First-principles data

Task: estimate the DFT-r2SCAN result for tetragonal Cu4ZrSc3 (100) (P4/mmm) (half a plane of Cu termination above Sc3Zr).
Answer: work function 3.83 eV

Task: estimate the DFT-r2SCAN result for monoclinic Ti2Hf2N3 (31-1) (C2/m) (Ti termination above Hf2N3).
Answer: work function 2.97 eV